DFT results

Q: What does r2SCAN meta-GGA give for SmMgTl (P-62m)?
A: The formation energy is -0.47 eV/atom.

Task: estimate the r2SCAN meta-GGA result for Sc2WO6 (P321, no. 150).
Answer: rms displacement along one axis at 298 K (Sc) 0.073 Å, rms displacement along one axis at 298 K (W) 0.063 Å and rms displacement along one axis at 298 K (O) 0.077 Å

Task: estimate the r²SCAN+rVV10 result for CrNpSe4 (P2/m, no. 10).
Answer: exfoliation energy 19.1 meV/Å², exfoliation energy 78 meV/atom and layer ionisation energy 6.03 eV

Q: What does r²SCAN+U+rVV10 give for Rb2CuHgBr6 (P21/c)?
A: The field gradient Vzz (Hg) is -40.0 ×10²¹ V/m², the field gradient's asymmetry (Hg) is 0.09, the quadrupole coupling size (Hg) is 375 MHz and the highest NQR line (Hg) is 188 MHz.

Q: What does r²SCAN+rVV10 give for the NbAs(001)/AgGaSe2(110) interface?
A: The interface dipole is -0.10 eV.

Q: What does r²SCAN+rVV10 give for the cubic BN(100)/MgSe(100) interface?
A: The shortest distance across is 2.09 Å.

Q: What does r2SCAN meta-GGA give for LaZr4Zn5 (P4/mmm, no. 123)?
A: The Curie Weiss temperature is 17 K.

Q: What does r²SCAN with HSE06 band edges give for the point defect Cl_{O} in Ba4Nb2O9 (P6_3/m, no. 176) (12i site, fractional coordinates 0.11, 0.36, 0.61, growth regime where this defect forms most readily)?
A: The formation energy with Fermi level in mid gap is 0.51 eV.